formula; symmetry; method; result
La2In3Al2; C2/m; r²SCAN; "elastic constant (C11) 107 GPa; elastic constant (C12) 37.5 GPa; elastic constant (C13) 36.0 GPa; elastic constant (C22) 113 GPa; elastic constant (C23) 41.0 GPa; elastic constant (C33) 89.1 GPa"
Ba₃Cr₂S₆; R-3c, rhombohedral; r2SCAN shifted to the HSE06 gap; "refractive index at long wavelengths 2.49; electronic permittivity 6.18; refractive index at 589 nm 2.74; birefringence at long wavelengths 0.175; birefringence at 589 nm 0.350; onset of direct absorption at 1 per μm 2.31 eV"